PBEsol predicts that Cd1 P2 Si1(110) surface [No. 122] (film thickness 18.0 Å) has an ionization potential of 5.49 eV.
HSE06 predicts that a 2D sheet of ordered Sn0.5Ge0.5Se [No. 14] (2 ML) has an ionization potential of 4.95 eV.
HISS gives ordered ZnSn0.5Si0.5As2(100) surface [No. 121] (film thickness 8.5 Å) an ionization potential of 5.59 eV.
LDA gives C2 Hf1 Si1(010) surface [No. 26] (film thickness 18.6 Å) an ionization potential of 4.00 eV.
r²SCAN+D3(BJ) predicts that a 2D sheet of ordered InTe0.5Se0.5 [No. 164] (1-layer) (remark: doubtful) has an ionization potential of 5.61 eV.
HSE06 gives Ba5 S6 Sn1(010) surface [No. 12] (film thickness 19.9 Å) an ionization potential of 3.39 eV.
r2SCAN predicts that Br1 H1 O1 Sr1(11-20) surface [No. 186] (film thickness 4.1 Å) has an ionization potential of 6.46 eV.
r²SCAN+D3(BJ) predicts that a 2D sheet of Hf3 S1 Se2 Te3 [No. 146] (1-layer) has an ionization potential of 4.90 eV.
HISS predicts that ordered Cd0.6Zn0.4Te(010) surface [No. 8] (film thickness 8.9 Å) has an ionization potential of 6.03 eV.
LDA predicts that ordered Mg0.2Cd0.4Hg0.4Te(11-20) surface [No. 160] (film thickness 6.9 Å) has an ionization potential of 5.29 eV.
r²SCAN+rVV10 predicts that Ag1 Ni1 O2(100) surface [No. 12] (film thickness 5.2 Å) has an ionization potential of 5.36 eV.
r²SCAN+SOC predicts that Ag3 Br2 Cl2(100) surface [No. 2] (film thickness 7.8 Å) has an ionization potential of 6.58 eV.
HSE12 predicts that the neutral Sc vacancy (V_Sc) in a sheet of Cl1 Sc1 Se1 (simulation box of 36 atoms) (remark: doubtful) has an ionization potential of 7.47 eV.
r2SCAN gives Rb2 Se4 Sn2 Sr1(010) surface [No. 12] (film thickness 6.3 Å) an ionization potential of 4.54 eV.
HSE06 predicts that a (010)-oriented slab of Be1 S2 Zn1 (around 7 Å thick, {110} surface in the parent cubic setting) has an ionization potential of 6.99 eV.
EV93 predicts that a 2D sheet of Pt1 S5 Se1 Sn2 (remark: doubtful) has an ionization potential of 5.96 eV.
LDA predicts that ordered Mg0.25Cd0.25Zn0.5Te(11-20) surface [No. 156] (film thickness 11.0 Å) has an ionization potential of 5.63 eV.
vdW-DF3-opt1 predicts that the (001) surface of SrPtH4 [Immm] (7.0 Å film) has an ionization potential of 6.22 eV.
HISS predicts that a neutral Mg-on-Cl antisite (Mg_Cl) (next to 2 Mg and 1 Mn) in a sheet of Cl6 Mg2 Mn1 (simulation box of 27 atoms) (remark: doubtful) has an ionization potential of 4.51 eV.
r2SCAN predicts that Al1 As2 B1(100) surface [No. 115] (film thickness 9.1 Å) has an ionization potential of 4.82 eV.
LDA predicts that orthorhombic KCNS(010) surface (film thickness 13.1 Å) has an ionization potential of 6.18 eV.
PBEsol predicts that Ba1 Br1 H1 O1(010) surface [No. 62] (film thickness 4.3 Å) has an ionization potential of 6.45 eV.
r²SCAN+D3(BJ)-ATM predicts that Cd3 S1 Te2(11-20) surface [No. 156] (film thickness 8.9 Å) has an ionization potential of 5.72 eV.
optB88-vdW gives 3R-ScAgO2(11-20) surface (film thickness 6.4 Å) an ionization potential of 5.16 eV.